compound; symmetry; system; functional; result
orthorhombic SO2; Aea2, #41; uniaxial strain ∥ [010]: -2%; GW (G0W0@r2SCAN); theoretical smallest direct gap 7.637 eV
Hg3Zn4Te7; R3m; -; HSE06; theoretical smallest direct gap 0.755 eV
tetragonal Cs2InCl5; P4/mmm, #123; uniaxial strain ∥ [100]: +1%; TPSS; theoretical smallest direct gap 3.364 eV
trigonal GaSF; P3m1, #156; pressurized to 1 GPa; HSE06+D3; "theoretical smallest direct gap 4.643 eV; hole mass (harmonic mean over directions) 0.567 m_e"
LiAgSiSSe2; P21; -; HSE06; "theoretical smallest direct gap 3.070 eV; median energy of the optical transitions 6.909 eV"
monoclinic C18H10Br2N2; P2_1/c, #14; -; HSE06+D3; "theoretical smallest direct gap 3.024 eV; hole mass (harmonic mean over directions) 2.751 m_e"
hexagonal RbSrSb; P6_3/mmc, #194; in the unit cell of KSrSb; r2SCAN; theoretical smallest direct gap 1.256 eV
n-butane (C4H10); -; pressurized to 1 GPa; HISS; theoretical smallest direct gap 9.522 eV
hexagonal Sb2Si3S9; P6_3/m, #176; under biaxial strain of +1% in the (0001) plane; DD-PBE0; theoretical smallest direct gap 2.893 eV
La2Hf2O5Se2; I4/mmm; +0.75% biaxial strain in the (001) plane; TASK; theoretical smallest direct gap 3.014 eV
orthorhombic Pt4P2O9; Pnma, #62; -; HSE06; theoretical smallest direct gap 1.388 eV
rhombohedral Al7Sb5As2; R3m, #160; pressurized to 4.5 GPa; rMGGAC; theoretical smallest direct gap 1.599 eV